DFT results

We ran transition-state theory on r2SCAN+rVV10 on the reaction C-C + HBr → C-Br + H-C of one molecule with one C-C bond in amorphous hydrogenated carbon (a-C:H) containing 36 at.% hydrogen (C₉₆H₅₄ model) (at one 1.58 Å bond picked for a low transition state, with the attacked C bonded to 1 H and 2 C, and the leaving C to 4 C at angles of 91°, 113° and 133° to the bond) (remark: not checked against measurements; the glass is a bond-switching model; the highest of 2 saddles; no tunnelling or back reaction) and found that its pre-exponential factor including the ZPE term at 900 °C (log10 of the value in s⁻¹) is 12.5.
When a PbZr₀.₅Ti₀.₅O₃(001) thin-film capacitor (polar tetragonal P4mm phase) with VN(001) electrodes at zero bias (short circuit) (17 cation planes thick, ending in PbO, ordered alloy, rock-salt VN strained to fit the film, abrupt single-domain model) is calculated with RPBE on r2SCAN+rVV10 geometries (remark: the same calculation in HSE06 missed its lab check; carriers spilled into the film in r2SCAN+rVV10, so barriers and fields reflect a pinned band edge, not the interface), the conduction-band offset from the electrode Fermi level (P away from the interface) is -0.13 eV, the electron barrier height for polarization directed toward the interface is 0.43 eV, the hole barrier height for polarization directed away from the interface is 2.61 eV and the Schottky barrier for holes Φ_Bp (P toward the contact) is 2.05 eV.
We ran PBEsol ΔSCF on r2SCAN+rVV10 geometries on a Cl atom (bonded to Si, and to Al of the surface) of intact adsorbed SiMe3Cl on bare amorphous Al₂O₃ substrate (areal coverage of 0.90 per square nanometer) (remark: its lab check passed, but had no case like this; one small patch, and a learned potential made the glass; at best metastable, as a reacted form is lower) and found that its BE(Cl 2p3/2) relative to E_vac of the surface prior to adsorption (single-line experimental calibration) is 206.27 eV.
When an O atom (bonded to 2 In and 1 Ga at 1.87 to 2.14 Å) in amorphous In-Ga-Zn oxide (In:Ga:Zn = 5:1:3) (defect-free, quenched sample 6) is calculated with LAK on r2SCAN geometries (remark: such values missed their lab check; a learned potential made the glass), the ¹⁷O QCC (C_Q) is 2.70 MHz.
When AlI₃* scission to AlI₂* + I* on Al-terminated Al₃Ti (110) precovered by 6.4 I nm⁻² (in-plane cell area 1.4 nm²) is calculated with r2SCAN+rVV10//rev-vdW-DF2 (remark: the same calculation in rev-vdW-DF2 missed its lab check on clean surfaces' barriers; the layer rearranges into a higher form than its reference, and a lower one may exist; an adsorbed state may be short-lived; it may split as it lands; the layer has a lower arrangement that the search missed; the surface itself rearranges; only an estimate, as no saddle converged; the reactant is unbound in this method, so this means little), the activation energy from the adsorbed reactant is 0.76 eV.
When one HF molecule in bond-switching model of amorphous SiO₂ at normal density (at one cell's bottleneck, in a ring of 7 Si and 7 O atoms, centred 2.45 Å from the nearest atom of the undisturbed glass, closest contact H to O 1.62 Å, at the transition state) is calculated with r2SCAN+rVV10 (remark: the glass is a bond-switching model), the highest harmonic frequency of the guest (host atoms fixed) is 3530 cm^-1, the harmonic wavenumber ν̃ of the 2nd highest guest mode in a rigid glass matrix is 890 cm^-1, the ω_harm of the guest (3rd highest mode, fixed host) is 490 cm^-1, the 4th largest harmonic wavenumber of the guest species with the host immobilized is 270 cm^-1 and the 5th largest harmonic wavenumber of the guest species with the host immobilized is 170 cm^-1.
When a nearest-neighbor B_N–B_N pair in h-BN (at the measured lattice, charge +1, spin 1/2, about Cs symmetry, nucleus: B with 2 N at 1.44 to 1.45 Å and 1 B at 1.79 Å, 1.79 Å from the atom with the most spin, mean of 2 alike) is calculated with PBEsol on HSE06 geometries, the isotropic ¹¹B hyperfine coupling constant is -6.49 MHz, the b(¹¹B) (A∥ = a + 2b) is 0.52 MHz, the C_Q(¹¹B) is 3.30 MHz and the integrated spin magnetization in the atom's Voronoi volume is 0.007 electrons.
When C on O's site next to Ta on Zr's site in monoclinic ZrO2 [P21/c] (in its lowest form at each charge) is calculated with HSE06 (remark: not checked against measurements), the algebraically smallest eigenvalue of P_ij, the elastic dipole tensor, in the -1 charge state with E_F at the valence-band edge (positive if the crystal expands) is -1.4 eV, the intermediate principal value of the elastic dipole tensor (positive = expansive) for charge state -1, Fermi level at the VBM is -0.3 eV and the P_1 in the -1 charge state for E_F = E_v (elastic dipole principal values ordered P_1 ≥ P_2 ≥ P_3, positive for dilatation of the crystal) is 3.9 eV.